First-principles data

| Crystal | Case | Theory | net magnetic moment μ [μ_B/atom] |
|---|---|---|---|
| NiFe | (101) slab, approx. thickness 10 Å, Pt instead of the outermost Fe | DFT (PBE) | 1.15 |